Computed values

When LiRhZrO4 in Imma is calculated with r²SCAN, the closest Li–O contact distance is 1.95 Å, the closest Rh–O contact distance is 2.07 Å and the closest Zr–O contact distance is 2.11 Å.
When Mg2Ru2P in P4/mbm is calculated with r²SCAN, the closest Ru–P contact distance is 2.28 Å and the closest Mg–Ru contact distance is 2.68 Å.
We ran r²SCAN on ScTiAg in P4/nmm and found that its Ti–Ti nearest-neighbor distance is 2.75 Å and its closest Sc–Ag contact distance is 2.90 Å.
When SrCu3Cr4O12 in Im-3 is calculated with r2SCAN+U, the closest Cu–O contact distance is 1.87 Å, the closest Cr–O contact distance is 1.95 Å and the closest Sr–O contact distance is 2.61 Å.
We ran r2SCAN+rVV10 on Ho(NO3)3 in P21/c and found that its closest N–O contact distance is 1.22 Å and its closest Ho–O contact distance is 2.30 Å.
We ran r²SCAN on Y2Au2Al in P4/mbm and found that its Au–Au nearest-neighbor distance is 2.86 Å, its closest Y–Au contact distance is 2.87 Å and its closest Au–Al contact distance is 2.97 Å.
We ran r2SCAN+U+rVV10 on Cs4NaMn3Br12 in Im-3m and found that its closest Mn–Br contact distance is 2.55 Å, its closest Na–Br contact distance is 2.85 Å and its closest Cs–Br contact distance is 3.81 Å.
When C26H28CoN4O12 in P-1 is calculated with r2SCAN+rVV10, the closest H–O contact distance is 0.98 Å, the closest H–C contact distance is 1.08 Å, the closest C–O contact distance is 1.24 Å, the closest N–C contact distance is 1.32 Å, the C–C nearest-neighbor distance is 1.37 Å and the closest N–Co contact distance is 2.07 Å.
We ran r²SCAN on TlTaSi3O9 in P-6c2 and found that its closest Si–O contact distance is 1.61 Å, its closest Ta–O contact distance is 1.97 Å and its closest Tl–O contact distance is 2.94 Å.
We ran r²SCAN on Ca2PdAg in P4/mmm and found that its closest Ca–Pd contact distance is 3.05 Å and its closest Ca–Ag contact distance is 3.18 Å.
When RbAgMnCl5 in C2/c is calculated with r2SCAN+U+rVV10, the closest Mn–Cl contact distance is 2.35 Å, the closest Ag–Cl contact distance is 2.40 Å and the closest Rb–Cl contact distance is 3.24 Å.
When Hf2ZrTaFe8 in P3m1 is calculated with r²SCAN, the Fe–Fe nearest-neighbor distance is 2.46 Å, the closest Zr–Fe contact distance is 2.87 Å, the closest Ta–Fe contact distance is 2.88 Å and the closest Hf–Fe contact distance is 2.90 Å.